First-principles data

Within r²SCAN+U, RbCoVO4 [P63, No. 173] is found to have an E_f of -2.11 eV per atom.
Within DFT-r2SCAN, Fe3CoSi2 [P-3m1, No. 164] is found to have a magnetization M of 0.85 Bohr magnetons per atom.
Fr2CsTe2 [R-3m] was studied in DFT-HSE06, where its calculated E_gap equals 1.87 eV.
TiTa2Os3Si3 [Ima2, No. 46] was studied in DFT-PBE, where its E_f equals -0.61 eV per atom.
Within DFT-PBE, Ta2Os4IrPt [I4/mmm, No. 139] is found to have a crystal density of 20.63 g cm⁻³, a cohesive energy Ec of 8.19 eV per atom and a DOS(EF) of 0.81 per eV per atom.
Li4Cu2Se3 [P-3m1, No. 164] was studied in r²SCANh, where its E_f equals -1.02 eV per atom.
MnGeP2 [I-42d, No. 122] was studied in DFT-HSE06, where its calculated Eg (direct) equals 2.38 eV and its crystal density equals 3.72 g cm⁻³.
VNiB [Cmcm, No. 63] was studied in DFT-PBE, where its incompressibility equals 241 GPa.
Within DFT-r2SCAN, Li6PdBr8 [Fm-3m, No. 225] is found to have a crystal density of 3.97 g cm⁻³, a formation energy ΔEcp relative to the most competing phases of 21 meV atom⁻¹ and a cohesive energy Ec of 3.07 eV per atom.
RbHfO2F [Pmma, No. 51] was studied in DFT-HSE06, where its calculated Eg (direct) equals 5.95 eV.
CsYHgSe3 [Cmcm, No. 63] was studied in DFT-PBE, where its E_f equals -1.25 eV per atom.
Within DFT-r2SCAN, Rb3CuC4 [I4/mmm, No. 139] is found to have a crystal density of 2.58 g cm⁻³, a formation energy ΔEcp relative to the most competing phases of 288 meV atom⁻¹ and a cohesive energy Ec of 4.32 eV per atom.